Simulation summary

With PBEsol, we obtain for Ga3InN4 [P3m1] (remark: without LO-TO splitting) a highest-frequency Γ mode without LO–TO splitting of 705 cm^-1. Calculations on a freestanding sheet of indium monobromide with PBE (remark: without LO-TO splitting) yield a highest-frequency Γ mode without LO–TO splitting of 128 cm^-1.